Calculated properties

(0001)-oriented β-Si₃N₄ covered by NH₂ and NH species at respective areal densities of 6.0 and 6.0 per nm², etch step (*N)2(*NH)Si(OCH3) + HCl(g) → (*N)2(*NH)SiCl + CH3OH(g) (HCl replacing OCH3), simulation box with 1.50 nm² in-plane area; r2SCAN+rVV10 (remark: this method missed its lab check on barriers; a higher saddle may lie on the way; the saddle may be that of another motion); transition-state energy (relative to the separated reactants): 1.25 eV; reverse barrier (from the adsorbed products): 1.56 eV
gas-phase dissociation BBr3(NHMe2)⁻ (in loosely held pieces) → BBr2(NHMe2)⁻ + Br; ωB97M-V//ωB97X-D3(BJ) (remark: not checked against measurements); dissociation energy at 0 K: 4.07 eV
reaction of the silicon oxynitride model cluster Si(OSiH₃)₃-NHSiH₃ with H₃PO₄ and H₃O⁺ in water to break the Si–N bond, 1 M pre-complexed etchant, +3 explicit H2O, associative route; ωB97M-V/SMD//B3LYP-D4 (remark: this method missed its lab check; the change with temperature is unreliable; ωB97M-V's Si-N barriers are far below those from measured etch rates); Gibbs energy barrier at 80 °C (largest rise from the reactants or any minimum reached first): 49.8 kJ/mol; log10 of the Eyring rate per bond in s⁻¹ (80 °C, 1 mol/L of preassociated etchant): 5.5; Gibbs energy barrier at 160 °C (largest rise from the reactants or any minimum reached first): 67.2 kJ/mol; log10 of the Eyring rate per bond in s⁻¹ (160 °C, 1 mol/L of preassociated etchant): 4.8
fourth transition state in the aqueous cleavage of the Si-O bond of SiF3-OGa(OH)2(H2O) (a cluster model of a silicate of Ga) by OH⁻, 3 further explicit waters, etchant at 1 mol/L, associative path; at this point: Si-O breaks and H transfer; ωB97M-V/SMD//B3LYP-D4 (remark: the vibrations don't confirm a saddle); Si-O Wiberg bond order (bond to the leaving group): 0.06; intrinsic atomic orbital charge on the central Si: 2.09 e; intrinsic atomic orbital charge on the leaving O: -0.87 e
SiO₂ film on the Si(001) substrate, Si atom (bonded to 1 H at 1.45 Å, 1 O at 1.66 Å and 2 Si at 2.34 to 2.36 Å; bonded to the added H; 0.7 Å into the Si from the interface) at a regular Si-Si bond with added 2 H (charge 0; 1.2 Å into the amorphous SiO2 from the interface) in a stack; HSE06 ΔSCF (remark: atoms' shifts narrowly missed their lab check; one small model of the interface; the frozen core made Si's shifts 12% too large in test molecules); core-level Si 2p binding-energy shift (relative to the mean line inside the Si without the defect): 0.94 eV
gallium zinc oxide (amorphous, 1 Ga per 5 Zn), O atom (bonded to 4 Zn; 3.54 Å from the defect) at an O vacancy (charge +2; the missing O was bonded to 1 Ga and 2 Zn; nearest metals Zn at 2.2 Å, Zn at 2.3 Å, Ga at 2.7 Å, Ga at 3.1 Å and Zn at 3.3 Å); r²SCAN (remark: not checked against measurements; a learned potential made the glass; includes a lasting rearrangement of the glass; without the cell's charged background, about 0.2 eV higher per unit of positive charge; with the core hole its sign may differ); initial-state O 1s binding-energy shift (relative to its element's mean in the defect-free film): -0.39 eV; initial-state O 1s binding-energy shift (relative to the same atom without the defect): 0.17 eV
a 3-layer stack of α-In2Se3-type Ga2Se3 (fourfold side down) in AbBcA BcCaB CaAbC stacking, sites lettered from the bottom, anions in capitals; LDA (remark: not checked against measurements; rough, as the gap is nearly or fully closed); spacing between the facing atomic planes of layers 1 and 2 (from the bottom): 2.972 Å; spacing between the facing atomic planes of layers 2 and 3 (from the bottom): 2.968 Å
Si(100)-2×1 with the dangling bond of every dimer atom saturated by one F, etch step F(g) → F (on the site's neighbour Si), with the surface's Si-Si parted (the first reaction of F• near the Si-Si back bond of (*Ge)(*Si)(*SiF)SiF; Ge in place of one of the site's Si neighbours), simulation box with 1.18 nm² in-plane area; HSE06-D3(BJ)//r2SCAN+rVV10 (remark: its k-points omit Γ, so the gap may be too wide); calculated gap of the thin slab with its surface states (before the step): 1.88 eV; highest occupied level of the slab (before the step, relative to vacuum): -7.10 eV; lowest unoccupied level of the slab (before the step, relative to vacuum): -5.21 eV; calculated gap of the thin slab with its surface states (with the products adsorbed): 0.94 eV
gallium zinc oxide (amorphous, 2 Ga per 1 Zn), O atom (bonded to 2 Ga and 1 Zn; 3.56 Å from the defect) at interstitial H (charge +1; as a hydroxyl; nearest metals Ga at 2.3 Å, Ga at 2.4 Å, Ga at 2.6 Å, Ga at 3.3 Å and Ga at 3.3 Å); r²SCAN (remark: not checked against measurements; a learned potential made the glass; without the cell's charged background, about 0.2 eV higher per unit of positive charge; with the core hole its sign may differ); initial-state O 1s binding-energy shift (relative to its element's mean in the defect-free film): 0.45 eV; initial-state O 1s binding-energy shift (relative to the same atom without the defect): 0.03 eV
B₂Hf [P6/mmm], Al solute, rich limits from the elemental reference phases or the onset of spontaneous vacancy formation, neglecting secondary compound phases; r²SCAN (remark: not checked against measurements; may not be converged with the cell's size; this route is in doubt); equilibrium activation energy of diffusion as an interstitial, from its most stable site (Hf-rich): 11.35 eV; equilibrium activation energy of diffusion as an interstitial, from its most stable site (B-rich): 13.21 eV
indium gallium oxide (amorphous, 3 In per 1 Ga), Ga atom (bonded to 5 O at 1.90 to 2.07 Å), defect-free quenched configuration #8; LAK on r2SCAN geometries (remark: such values missed their lab check; a learned potential made the glass); quadrupole coupling C_Q of ⁷¹Ga: -12.8 MHz
CMo [P6̄m2], tungsten interstitial; optB86b-vdW on r2SCAN geometries (remark: not checked against measurements; it pushes an atom of Mo off its site); solution energy (against bulk W): 8.81 eV
clean tantalum (110) surface, ordered monolayer of the sulfonic acid C8H18O3S (R-SO3H → RSO3* + ½ H2, R = octyl), 5.21 molecules per square nanometre, with 2 in the computational cell; optB88-vdW on rev-vdW-DF2 geometries (remark: this kind of calculation missed its lab check; such changes were mostly too negative; noisy by about 0.05 eV); change in work function on coating: -2.65 eV
gas-phase protolysis Sc(MeCp)3 + N2H4 → Sc(NH2NH)(MeCp)2 + MeCpH, MeCpH: 1-methylcyclopentadiene; PW6B95-D3(BJ)//ωB97X-D3(BJ) (remark: the same calculation in ωB97M-V missed its lab check on transition metals' reaction enthalpies); reaction enthalpy at 298 K: -8.1 kJ/mol
gallium zinc oxide (amorphous, 5 Ga per 1 Zn), Zn atom (bonded to 4 O; 3.48 Å from the defect) at an O vacancy (charge 0; the missing O was bonded to 2 Ga and 1 Zn; nearest metals Ga at 1.3 Å, Zn at 1.8 Å, Ga at 2.4 Å, Ga at 2.9 Å and Zn at 3.5 Å); r²SCAN (remark: not checked against measurements; a learned potential made the glass; with the core hole its sign may differ); initial-state Zn 1s binding-energy shift (relative to its element's mean in the defect-free film): -0.44 eV; initial-state Zn 1s binding-energy shift (relative to the same atom without the defect): -0.88 eV
amorphous In-Ga-Zn oxide (In:Ga:Zn = 2:1:2), O atom (bonded to 1 In and 2 Ga; 2.78 Å from the defect) at an O vacancy holding one H (charge +1; as H on metal; the missing O was bonded to 2 Ga and 1 Zn; nearest metals Ga at 1.7 Å, Zn at 2.1 Å, Ga at 2.8 Å, Zn at 2.9 Å and In at 3.4 Å); r²SCAN (remark: not checked against measurements; a learned potential made the glass; includes a lasting rearrangement of the glass; without the cell's charged background, about 0.2 eV higher per unit of positive charge; with the core hole its sign may differ); initial-state O 1s binding-energy shift (relative to its element's mean in the defect-free film): 0.54 eV; initial-state O 1s binding-energy shift (relative to the same atom without the defect): -0.01 eV
4H-CSi, silicon-site zinc, hexagonal Si site, spin moment 1 μB in charge state -1 and 0 μB in charge state -2; HSE06; mass-weighted displacement ΔQ between the charge states (-1/-2): 1.00 amu^½ Å; largest displacement of an atom between the charge states (-1/-2): 0.09 Å
diamond (C), fluorine interstitial, q = -1, defect density 1×10²⁰ cm⁻³, without phonon-carrier scattering; PBEsol (partly with r2SCAN force constants) + T-matrix and Boltzmann transport (remark: the same calculation in r2SCAN missed its lab check on dopants that give free carriers; may not be converged in the phonon mesh; from a small supercell, whose images affect the defect strongly; rough, as an atom is too loosely held to be harmonic); lattice thermal conductivity at 200 K: 1320 W/(m K); lattice thermal conductivity at 400 K: 653 W/(m K); lattice thermal conductivity at 600 K: 499 W/(m K)
wurtzite ZnO [P63mc], Au on Zn's site, charge +1, Au relaxed off the site, no free-carrier scattering, 1e20 defects/cm³; r2SCAN + T-matrix and Boltzmann transport (remark: this method missed its lab check on dopants that give free carriers; the defect's scattering is probably a little low; sensitive to a small gap between the defect's levels); lattice thermal conductivity at 300 K (perpendicular to c): 24.6 W/(m K); lattice thermal conductivity at 300 K (along c): 29.2 W/(m K)
surface-fluorinated (1̄11)-oriented monoclinic HfO₂ (fluorine areal density 18.3 nm⁻²), Mo atom (bonded to O and 4 Cl, and to F of the surface) of intact adsorbed MoOCl4, adsorbate coverage of 0.76 per nm²; PBEsol ΔSCF on r2SCAN+rVV10 geometries (remark: its lab check passed, but had no case like this; the surface is metastable, as it has a lower form; its calibration, in a metal, may not carry over; functionals disagree widely; less sure for a transition metal in a compound); core-level Mo 3d5/2 binding energy (from the vacuum level of the adsorbate-free surface, calibrated to one measured line): 238.50 eV
IrSi [Pnma], silicon-site potassium; optB86b-vdW on r2SCAN geometries (remark: not checked against measurements; may not be converged with the cell's size); solution energy (against bulk K and bulk Si): 5.66 eV
tetragonal P42/nmc ZrO₂ containing 6.25 Al atoms per 100 cation sites and 1.56 compensating vacancies per 100 O sites (dopants successively filling adjacent cation sheets normal to the polar phase's [010] direction), no external stress, supercell composition Zr₃₀Al₂O₆₃; HSE06 on r2SCAN+rVV10 geometries (remark: not checked against measurements); calculated band gap (counting any defect levels): 5.60 eV
Fe_3 cluster on 1L-MoTe₂, most stable configuration found, no reaction with the surface; PBEsol (remark: the same calculation in r2SCAN+rVV10 missed its lab check; an atom lies within the surface; includes the cost of raising sunken adatoms to the surface; rests on an intact structure that is metastable against reacting with the surface); binding energy per atom against isolated adatoms (positive if bound): -0.79 eV; energy to detach one atom as an isolated adatom: -0.22 eV
the reaction MoHCp(CO)3* → MoH(CO)3* + (Cp)* on Mo(110) precovered with 1.7 (Cp) per nm², 1.75 nm² cell; optB88-vdW//rev-vdW-DF2 (remark: the same calculation in rev-vdW-DF2 missed its lab check on clean surfaces' barriers; only an estimate, as no saddle converged; the clean surface's value is doubtful); energy of the transition state less that on the clean surface, both relative to the gas: 0.20 eV
reaction NH₃* + O* → NH₂* + OH* on Sc/Si-terminated ScSi(010) (axes c < a < b); harmonic transition-state theory on r2SCAN+rVV10//rev-vdW-DF2 (remark: the same calculation in rev-vdW-DF2 missed its lab check on barriers); log10 of the backward rate constant in s⁻¹ (300 °C, per site at unit coverages): 4.3
gallium zinc oxide (amorphous, 1 Ga per 2 Zn), O atom (bonded to 1 Ga and 3 Zn at 1.85 to 2.07 Å), defect-free quenched configuration #4; r2SCAN with semicore states (remark: such values missed their lab check; a learned potential made the glass); quadrupole coupling C_Q of ¹⁷O: 2.59 MHz
interstitial O close to the interfaces between SiO₂ and both polar basal faces of 4H-SiC (model 3), interface 1, SiO₂ against the Si face ((0001)) of 4H-SiC, 5.6 Å into the 4H-SiC, bonded to 1 C and 2 Si when charged +2, to 4 Si when charged -2; HISS (remark: one site in one model; a metastable level in HSE06; a charge may be bound only by the small cell; its depth differs with its charge; the same calculation in HSE06 missed its lab check); transition level above valence band of 4H-SiC (-1/-2): 2.09 eV
sapphire (Al₂O₃), oxygen-site arsenic, M_tot = 1 μ_B at q = 0, M_tot = 0 μ_B at q = -1; r²SCAN (remark: such values missed their lab check); emission width at 0 K (electron capture at charge 0): 0.71 eV; emission width at 0 K (hole capture at charge -1): 0.70 eV
AlN(10-10), with one NH2 on each top Al and one H on each top N, gain peak (mostly the symmetric N-H stretch of hydrogen-bonded NH2 bonded to Al) in the infrared difference spectrum (after less before, reacting groups only, field normal to the surface, 20 cm-1 line width) of the step N-H* + N-Hf(NH2)3* → (N)2Hf(NH2)2* + NH3 (earlier: HfCl4 binds at N-H and loses Cl as HCl, then NH3 replaces the grafted group's Cl with NH2, releasing HCl (three times)), 0.9 nm² cell; r2SCAN+rVV10 (remark: the product may have lower forms); harmonic wavenumber: 3441 cm-1
OH-terminated amorphous InGaZnO₄ (6.9 OH nm⁻²), C atom (bonded to 2 H, N and C; C-N 1.45 Å, C-C 1.53 Å; one of 2 alike) of intact adsorbed SiH2(NEt2)2, adsorbate coverage of 0.43 per nm²; HSE06 ΔSCF on r2SCAN+rVV10 geometries (remark: not checked against measurements; one small patch, and a learned potential made the glass; the surface is metastable, as it has a lower form; at best metastable, as a reacted form is lower; a bond of the surface opens); core-level C 1s binding-energy shift (relative to C bonded to 2 H, N and C in gaseous SiH2(NEt2)2): -0.94 eV
bixbyite In2O3 [Ia-3], Zn on In's site next to interstitial F, charge -1, spin 1/2, on the In site with 6 O at a mean 2.18 Å, about C1 symmetry, nucleus: In with 6 O at 2.13 to 2.27 Å, 2.27 Å from the atom with the most spin; HSE06 (remark: the isotropic part lacks core polarization); principal ¹¹⁵In hyperfine value (smallest in size): -68.1 MHz; principal ¹¹⁵In hyperfine value (middle in size): -68.9 MHz; principal ¹¹⁵In hyperfine value (largest in size): -75.7 MHz
gas-phase reaction MoO2(acac)2 + SiH3NHSiH3 → MoO(N(SiH3)2)(acac)2(OH), second reactant: a molecular model of an imide bridge; surface modeled: silicon nitride; acac: acetylacetonate; ωB97M-V//ωB97X-D3(BJ) (remark: not checked against measurements); reaction enthalpy at 298 K: 34.8 kJ/mol; Gibbs energy of reaction at 100 °C and 1 bar: 108.5 kJ/mol; Gibbs energy of reaction at 200 °C and 1 bar: 128.3 kJ/mol; Gibbs energy of reaction at 300 °C and 1 bar: 147.9 kJ/mol; Gibbs energy of reaction at 400 °C and 1 bar: 167.3 kJ/mol